Simulation summary

compound; symmetry; method; result
MnAlSi; #107; DFT (r2SCAN); "density 5.13 g/cm³; energy above competing phases 30 meV/atom; cohesive energy 4.12 eV/atom"
chalcopyrite CuBSe2; -; hybrid DFT (HSE06); magnetic moment 0.00 μB/atom